{"compound": "zinc-blende CdTe", "space_group": "F-43m", "system": "platinum-on-cadmium substitution", "method": "HSE06 hybrid DFT", "highest stable charge [e]": 1, "lowest stable charge [e]": -1}
{"compound": "tetragonal PbTiO3", "space_group": "P4mm", "system": "As on Pb's site", "method": "DD-RSH-CAM", "remark": "a lower state may be missing; a further charge may be stable; this method missed its lab check", "highest stable charge [e]": 1}
{"compound": "wurtzite CdSe", "system": "ruthenium interstitial", "method": "r2SCAN+rVV10 with HSE06 band edges", "remark": "a lower state may be missing", "highest stable charge [e]": 2, "lowest stable charge [e]": 0.00}
{"compound": "anosovite-type Ta3N5", "system": "titanium-on-tantalum substitution, on the 4c site with 6 N neighbours at a mean 2.08 Å", "method": "r2SCAN with HSE06 band edges", "remark": "this method missed its lab check", "highest stable charge [e]": 3, "lowest stable charge [e]": -1}
{"compound": "corundum-type Ga2O3", "system": "fluorine-on-oxygen substitution", "method": "r2SCAN with HSE06 band edges", "remark": "a further charge may be stable; this method missed its lab check", "highest stable charge [e]": 1, "lowest stable charge [e]": 0.00}
{"compound": "YAl3N4", "space_group": "Cm", "system": "phosphorus-on-yttrium substitution, an ordered alloy", "method": "HSE06 hybrid DFT", "remark": "a further charge may be stable", "highest stable charge [e]": 2, "lowest stable charge [e]": 0.00}
{"compound": "tetragonal BaTiO3", "space_group": "P4mm", "system": "La on Ti's site", "method": "HSE06 hybrid DFT", "remark": "the perfect host is probably unstable at 0 K; a further charge may be stable; not checked against measurements", "highest stable charge [e]": 0.00, "lowest stable charge [e]": -1}
{"compound": "β-Si3N4", "system": "zirconium-on-silicon substitution", "method": "r2SCAN with HSE06 band edges", "remark": "a further charge may be stable", "highest stable charge [e]": 0.00}
{"compound": "bixbyite In2O3", "space_group": "Ia-3", "system": "interstitial Pd", "method": "HSE06 hybrid DFT", "remark": "a further charge may be stable; a lower state may be missing; this method missed its lab check", "highest stable charge [e]": 4, "lowest stable charge [e]": 0.00}
{"compound": "HfO2", "space_group": "Pca21", "system": "F on O's site, on the 4a site with 3 Hf + 1 O neighbours at a mean 2.21 Å", "method": "DD-RSH-CAM", "remark": "this method missed its lab check", "highest stable charge [e]": 1, "lowest stable charge [e]": -1}
{"compound": "3C-SiC", "space_group": "F-43m", "system": "hydrogen interstitial", "method": "r2SCAN with HSE06 band edges", "highest stable charge [e]": 1, "lowest stable charge [e]": -1}
{"compound": "zinc-blende InP", "system": "hafnium-on-indium substitution", "method": "HSE06 hybrid DFT", "remark": "this method missed its lab check", "highest stable charge [e]": 1, "lowest stable charge [e]": 0.00}
{"compound": "α-quartz SiO2", "space_group": "P3221", "system": "P on Si's site", "method": "HSE06 hybrid DFT", "remark": "this method missed its lab check", "highest stable charge [e]": 1, "lowest stable charge [e]": -1}
{"compound": "rutile TiO2", "space_group": "P42/mnm", "system": "fluorine interstitial", "method": "r2SCAN with HSE06 band edges", "remark": "a lower state may be missing; the guest may have taken a host atom's site", "highest stable charge [e]": 1}
{"compound": "argutite (GeO2)", "system": "gallium-on-germanium substitution", "method": "HSE06 hybrid DFT", "remark": "a further charge may be stable; not checked against measurements", "highest stable charge [e]": 0.00, "lowest stable charge [e]": -1}
{"compound": "ZrO2", "space_group": "P42/nmc", "system": "H on O's site", "method": "HSE06 hybrid DFT", "remark": "the carriers may be the host's own; a further charge may be stable; this method missed its lab check", "highest stable charge [e]": 3, "lowest stable charge [e]": -1}
{"compound": "wurtzite ZnO", "space_group": "P63mc", "system": "interstitial C", "method": "HSE06 hybrid DFT", "remark": "a lower state may be missing; a further charge may be stable; this method missed its lab check", "highest stable charge [e]": 4, "lowest stable charge [e]": 0.00}
{"compound": "zinc-blende InAs", "space_group": "F-43m", "system": "interstitial Mg", "method": "DD-RSH-CAM", "remark": "a further charge may be stable; a lower state may be missing; this method missed its lab check", "highest stable charge [e]": 2, "lowest stable charge [e]": 0.00}
{"compound": "tetragonal MgF2", "system": "tin-on-magnesium substitution", "method": "HSE06 hybrid DFT", "highest stable charge [e]": 2, "lowest stable charge [e]": -1}
{"compound": "ScAl7N8", "space_group": "Cm", "system": "ruthenium-on-aluminum substitution, an ordered alloy, on the 2a site with 4 N neighbours at a mean 1.91 Å", "method": "HSE06 hybrid DFT", "remark": "a charge may not be stable; the carriers may be the host's own", "highest stable charge [e]": 3}
{"compound": "alpha-Al2O3", "system": "indium-on-aluminum substitution", "method": "r2SCAN with HSE06 band edges", "remark": "a further charge may be stable", "highest stable charge [e]": 0.00, "lowest stable charge [e]": -2}
{"compound": "wurtzite GaN", "space_group": "P63mc", "system": "interstitial F", "method": "DD-RSH-CAM", "remark": "a lower state may be missing; this method missed its lab check", "highest stable charge [e]": 1, "lowest stable charge [e]": -1}
{"compound": "ZnInGaO4", "space_group": "R3m", "system": "cerium-on-zinc substitution", "method": "HSE06 hybrid DFT", "remark": "a further charge may be stable; not checked against measurements", "highest stable charge [e]": 2, "lowest stable charge [e]": 0.00}
{"compound": "sinoite (Si2ON2)", "system": "lead-on-silicon substitution", "method": "DD-RSH-CAM", "remark": "a further charge may be stable", "highest stable charge [e]": 4}